Simulation summary

Q: What does PBE+D3(BJ) give for the (11-20) surface of Mg5S3Se2 in R3m (6.2 Å film)?
A: The ionization energy is 5.9 eV.

Q: What does DFT-LDA give for the (11-20) surface of GaVC2 in R3m (6.5 Å film)?
A: The ionization energy is 4.6 eV.

Measurements on Te (P3121) find an ionisation energy of 4.9 eV (photoemission threshold).
Task: estimate the PBE+D3(BJ) result for a (0001)-oriented trigonal Te surface in #152 (t_film = 6.0 Å).
Answer: ionization energy 5.6 eV

Task: estimate the WC result for a (110)-oriented film of InAs (roughly 9 angstroms thick).
Answer: ionization energy 4.9 eV

Task: estimate the HSE06@PBE result for a nanosheet of Sb2S3 in #62 (2-layer-thick film).
Answer: ionization energy 5.7 eV

Q: What does DFT-LDA give for a (010)-oriented K2PdO2 surface in #71 (t_film = 7.9 Å)?
A: The ionization energy is 2.6 eV.

Q: What does WC give for the (100) surface of La2Si3N4O3 in P-421m (7.8 Å film)?
A: The ionization energy is 3.9 eV.

In experiments on AlN (P63mc), the ionisation energy is 9.5 eV (air-exposed epitaxial film, unchanged after sputter and anneal, synchrotron ARUPS).
Task: estimate the DFT (PBEsol) result for a (10-10)-oriented wurtzite AlN surface in #186 (t_film = 13.5 Å).
Answer: ionization energy 5.7 eV